{"compound": "Cu2In2STeSe2", "space_group": "C2", "method": "DFT-PBE", "E_mix (ref. Cu2In2SSe3 and Cu2In2STe3, both C2) [meV atom⁻¹]": 4.364}